At the PBEsol+DMFT at 600 K level, Co2As2O5 (space group No. 2) shows a magnetic-ion share of the DMFT DOS at the gap edge where that share is smaller (0 if gapless or if a wide band sets the gap) of 8 %. At the PBEsol+DMFT at 600 K with a fixed double counting level, Cu5Co3 (space group No. 47) (double counting: fixed, bands: pbesol, kelvin: 600) shows a magnetic-ion share of the DMFT DOS at the gap edge where that share is smaller (0 if gapless or if a wide band sets the gap) of 0.00 %. At the r2SCAN+DMFT at 600 K with a fixed double counting level, Fe2BaGe2 (space group No. 139) (double counting: fixed, bands: r2scan, kelvin: 600) shows a magnetic-ion share of the DMFT DOS at the gap edge where that share is smaller (0 if gapless or if a wide band sets the gap) of 0.00 %. According to PBEsol+DMFT at 600 K with J = 0.3 eV and a fixed double counting, TiVN2 (space group I41/amd) (j: 0.3, double counting: fixed, bands: pbesol, kelvin: 600) has a magnetic-ion share of the DMFT DOS at the gap edge where that share is smaller (0 if gapless or if a wide band sets the gap) of 0.00 %. According to r2SCAN+DMFT at 600 K with a fixed double counting, PdNi4CoB2 (space group No. 31) (double counting: fixed, bands: r2scan, kelvin: 600) has a magnetic-ion share of the DMFT DOS at the gap edge where that share is smaller (0 if gapless or if a wide band sets the gap) of 0.00 %. At the r2SCAN+DMFT at 600 K with a fixed double counting level, Pd13Te3 (space group Fd-3m) shows a magnetic-ion share of the DMFT DOS at the gap edge where that share is smaller (0 if gapless or if a wide band sets the gap) of 0.00 %. According to PBEsol+DMFT at 600 K, Os2RuO6 (space group No. 60) has a magnetic-ion share of the DMFT DOS at the gap edge where that share is smaller (0 if gapless or if a wide band sets the gap) of 0.00 %. At the PBEsol+DMFT at 600 K with a fixed double counting level, MnO3 (space group P2/c) (double counting: fixed, bands: pbesol, kelvin: 600) shows a magnetic-ion share of the DMFT DOS at the gap edge where that share is smaller (0 if gapless or if a wide band sets the gap) of 0.00 % and a mean persistent Mn moment (DMFT) of 0.38 μ_B.